Co2FeAl (Fm-3m), dilute S solute by DFT-r2SCAN (remark: it replaces Al; with a chemical potential of -1.12 eV for the replaced atom) => solution energy referenced to the solute's elemental chemical potential 0.16 eV
MnCoP (Pnma), dilute Si solute by DFT-r2SCAN (remark: it replaces P; with a chemical potential of -1.55 eV for the replaced atom) => solution energy referenced to the solute's elemental chemical potential -0.97 eV
LuPt2Si (Pnma), dilute Cu solute by DFT-r2SCAN (remark: it replaces Si; with a chemical potential of -1.17 eV for the replaced atom) => solution energy referenced to the solute's elemental chemical potential 0.27 eV
Mn3Pd5 (Cmmm), dilute P solute by DFT-r2SCAN (remark: it replaces Mn; with a chemical potential of -0.88 eV for the replaced atom) => solution energy referenced to the solute's elemental chemical potential -0.89 eV
Ti2AlC MAX phase (P63/mmc), dilute Pd solute by DFT-r2SCAN (remark: it replaces Al; with a chemical potential of -0.83 eV for the replaced atom) => solution energy referenced to the solute's elemental chemical potential -0.28 eV
LaNi₂Al₃ (Cmcm), dilute Cu solute by DFT-r2SCAN (remark: it replaces Ni; with a chemical potential of -0.86 eV for the replaced atom) => solution energy referenced to the solute's elemental chemical potential -0.22 eV
ordered W₀.₈₇₅Mo₀.₁₂₅ (Im3̄m), dilute Si solute by DFT-r2SCAN (remark: it replaces W; with a chemical potential of 0.0 eV for the replaced atom) => solution energy referenced to the solute's elemental chemical potential 0.24 eV
Mn₅SiB₂ (I4/mcm), dilute Nb solute by DFT-r2SCAN (remark: it replaces Mn; with a chemical potential of -0.09 eV for the replaced atom) => solution energy referenced to the solute's elemental chemical potential -0.17 eV
V₃GeN (Cmcm), dilute As solute by DFT-r2SCAN (remark: it replaces Ge; with a chemical potential of -0.23 eV for the replaced atom) => solution energy referenced to the solute's elemental chemical potential -0.52 eV
Mo₅Ge₃ (I4/mcm), dilute As solute by DFT-r2SCAN (remark: it replaces Ge; with a chemical potential of -0.14 eV for the replaced atom) => solution energy referenced to the solute's elemental chemical potential 0.14 eV
NbRuP (Pnma), dilute Mn solute by DFT-r2SCAN (remark: it replaces Nb; with a chemical potential of -1.52 eV for the replaced atom) => solution energy referenced to the solute's elemental chemical potential -0.25 eV
WRu₃ (P6̄m2), dilute Si solute by DFT-r2SCAN (remark: it replaces W; with a chemical potential of 0.0 eV for the replaced atom) => solution energy referenced to the solute's elemental chemical potential -0.92 eV
epsilon-Ag3Sn (Pmmn), dilute Mg solute by DFT-r2SCAN (remark: it replaces Sn; with a chemical potential of 0.0 eV for the replaced atom) => solution energy referenced to the solute's elemental chemical potential -0.50 eV
L12-ordered NiPt₃, dilute Si solute by DFT-r2SCAN (remark: it replaces Pt; with a chemical potential of -0.03 eV for the replaced atom) => solution energy referenced to the solute's elemental chemical potential -1.43 eV
Co₂Ge (Pnma), dilute Sb solute by DFT-r2SCAN (remark: it replaces Ge; with a chemical potential of -0.21 eV for the replaced atom) => solution energy referenced to the solute's elemental chemical potential 0.72 eV
NbAs (I4₁md), dilute Hf solute by DFT-r2SCAN (remark: it replaces Nb; with a chemical potential of -1.35 eV for the replaced atom) => solution energy referenced to the solute's elemental chemical potential -1.75 eV
EuZrSe₃ (Pnma), dilute Ca solute by DFT-r2SCAN (remark: it replaces Eu; with a chemical potential of -3.8 eV for the replaced atom) => solution energy referenced to the solute's elemental chemical potential -3.41 eV
Ca2Zn15Ga2 (R-3m), dilute La solute by DFT-r2SCAN (remark: it replaces Ca; with a chemical potential of -1.33 eV for the replaced atom) => solution energy referenced to the solute's elemental chemical potential -2.15 eV
BaAg2Sn2 (I4/mmm), dilute Ca solute by DFT-r2SCAN (remark: it replaces Ba; with a chemical potential of -2.04 eV for the replaced atom) => solution energy referenced to the solute's elemental chemical potential -1.25 eV
Cu3Au-type Sc₃In, dilute V solute by DFT-r2SCAN (remark: it replaces Sc; with a chemical potential of -0.03 eV for the replaced atom) => solution energy referenced to the solute's elemental chemical potential 0.58 eV
Y₅Sn₃ (P6₃/mcm), dilute Cu solute by DFT-r2SCAN (remark: it replaces Sn; with a chemical potential of -2.31 eV for the replaced atom) => solution energy referenced to the solute's elemental chemical potential 0.14 eV
ZrSn₂ (Fddd), dilute Mo solute by DFT-r2SCAN (remark: it replaces Zr; with a chemical potential of -1.31 eV for the replaced atom) => solution energy referenced to the solute's elemental chemical potential 0.96 eV
Y₃Pd₂Si₃ (Cmcm), dilute Fe solute by DFT-r2SCAN (remark: it replaces Pd; with a chemical potential of -1.35 eV for the replaced atom) => solution energy referenced to the solute's elemental chemical potential 0.19 eV
Sc4GeS2 (Cmcm), dilute Ba solute by DFT-r2SCAN (remark: it replaces Sc; with a chemical potential of 0.0 eV for the replaced atom) => solution energy referenced to the solute's elemental chemical potential 1.49 eV